Calculated properties

We ran HSE06-D3(BJ)//r2SCAN+rVV10 with a ωB97M-V cluster correction on the reaction O-SiH(NMe2)(OH)* + H2O → O-SiH(OH)2* + HNMe2 (co-reactant's ligand exchange; following O-H* + SiH(NMe2)3 → O-SiH(NMe2)2* + HNMe2 and then O-SiH(NMe2)2* + H2O → O-SiH(NMe2)(OH)* + HNMe2; the grafted Si is bonded to one O of the surface) on α-cristobalite SiO2(101) with 4.9 single silanols per nm² (1.63 nm² cell) (remark: r2SCAN+rVV10 missed its lab check on barriers; a higher saddle may lie on the way) and found that its activation energy E_a measured from the adsorbed state is 0.85 eV and its energy of the activated complex with the isolated reactants taken as zero is 0.00 eV.

We ran ωB97M-V//r2SCAN+rVV10 on the reaction Ge-H* + Hf(NEtMe)4 → Ge-NEtMe* + HfH(NEtMe)3 (ligand's swap with surface hydrogen) on H-passivated Ge(100)-(2×1), each dimer atom bonded to one H (surface cell area 1.28 nm²) (remark: not checked against measurements; crowded by its periodic images) and found that its E_a from the adsorbed state is 1.13 eV, its ΔE‡ measured from the infinitely separated reactants is 0.12 eV and its reverse reaction barrier relative to the adsorbed product state is 0.59 eV.

We ran rev-vdW-DF2//r2SCAN+rVV10 on the reaction N-W(NtBu)2(NMe2)* + NH3 + NH3 → N-W(NtBu)2(NH2)* + HNMe2 + NH3 (co-reactant's ligand exchange; following N-H* + W(NtBu)2(NMe2)2 → N-W(NtBu)2(NMe2)* + HNMe2; the grafted W is bonded to one NH of the surface) on β-Si₃N₄(0001) slab with 6.0 NH₂ and 6.0 NH surface sites per nm² (1.50 nm² surface cell) (remark: r2SCAN+rVV10 missed its lab check on barriers; a higher saddle may lie on the way) and found that its activation energy E_a measured from the adsorbed state is 1.86 eV, its energy of the activated complex with the isolated reactants taken as zero is 1.16 eV and its reverse barrier height measured from the adsorbed product state is 0.78 eV.